Crystal	Space group	Method	Result	experiment
PdMgBr₆	R3, No. 146	DFT-HSE06	theoretical least direct gap 2.11 eV	-
Cr5S3Cl4	P1	r²SCAN+rVV10	theoretical least direct gap 0.45 eV	-
ScCu₂LuS₄	Pc, No. 7	DFT-HSE06	theoretical least direct gap 2.29 eV	-
Pd₂Hg₂Se₃S	P1, No. 1	DFT-HSE06	theoretical least direct gap 1.86 eV	-
As₃P	R3, No. 146	DFT-r2SCAN	theoretical least direct gap 1.61 eV	-
Sc₂O₂ClF	Pmmn, No. 59	HSE06+D3	theoretical least direct gap 6.05 eV; density 3.34 g/cm³; energy above competing phases 45 meV/atom	-
orthorhombic BaF₂	-	r²SCAN0	theoretical least direct gap 10.34 eV; density 5.49 g/cm³; energy above competing phases 24 meV/atom	density = 5.409 g/cm³ (orthorhombic); BaF2 (fluorite, Fm-3m): smallest direct gap = 11.0 eV (single crystal, Γ15-Γ1 interband transition, above exciton peak, reflection spectra)
NbSeI3	C2/c	DFT-HSE06	theoretical least direct gap 1.51 eV	-